CuMgMo2N3 (space group P3m1, #156)
functional: r2SCAN
density ρ: 7.43 g cm⁻³
energy relative to the most stable decomposition products: 55 meV per atom
cohesive energy: 5.17 eV per atom
D(EF): 0.15 per eV per atom

Ga5C4 (space group P6_3/mmc, #194)
functional: r2SCAN
magnetic moment: 0.00 μB/atom

Cu3Si2Bi3 (space group P1, #1)
functional: r²SCAN+rVV10
ΔEf: 0.02 eV per atom

Au2SbI (space group C2/m)
functional: r²SCAN+rVV10
density ρ: 9.60 g cm⁻³
energy relative to the most stable decomposition products: 55 meV per atom
cohesive energy: 3.05 eV per atom
D(EF): 0.18 per eV per atom

La2VO5 (space group P2_1, #4)
functional: r²SCAN+U
magnetic moment: 0.00 μB/atom

La2Ni2Se5 (space group P4/mmm, #123)
functional: r²SCAN+rVV10
ΔEf: -1.10 eV per atom

K2BaGd2O5 (space group R3m)
functional: r2SCAN
shear elastic modulus: 40 GPa
Young's modulus E: 103 GPa

Co2GeS4 (space group Pmn2_1, #31)
functional: r2SCAN
bulk modulus B: 41 GPa

Co4Rh(120) slab (space group I4/m, #87)
functional: r2SCAN
workfunction: 4.49 eV

ZrC2N4 (space group Pbcn, #60)
functional: r²SCAN+rVV10
density ρ: 4.27 g cm⁻³
energy relative to the most stable decomposition products: 32 meV per atom
cohesive energy: 6.44 eV per atom

HoCoFeCl7 (space group C2)
functional: r²SCAN+U+rVV10
ΔEf: -1.72 eV per atom

VCo4H5 (space group I4/m)
functional: PBEsol
maximum magnetic moment on an individual atom: 0.45 Bohr magnetons
net magnetization: 0.28 T
magnitude of the spin polarisation P at the Fermi energy: 75 %